According to DFT (LDA), YTi2Rh3 [P4/mmm, no. 123] (on the lattice of YHf2Rh3) has a density of states within about 0.2 eV of the Fermi level of 0.946 states/eV per atom.
According to r2SCAN+SOC, Ta3TiV2C6 [P4mm] has a formation energy of -0.7 eV per atom.
At the GFN1-xTB (tight binding) level, TiSi3C4 [P3m1, no. 156] shows an elastic constant C13 of 97.52 GPa, an elastic constant C33 of 337.0 GPa, an elastic constant C44 of 61.65 GPa, a Poisson's ratio (Hill average) of 0.292, a longitudinal speed of sound in a polycrystal of 9.697 km/s and a transverse speed of sound in a polycrystal of 5.255 km/s.
At the DFT-r2SCAN level, Pb7S5SeTe [R3m, no. 160] shows a shear modulus (Hill average) of 30.53 GPa, a Young's modulus (Hill average) of 77.10 GPa, an elastic constant C11 of 92.89 GPa, an elastic constant C12 of 29.31 GPa and an elastic constant C13 of 41.20 GPa.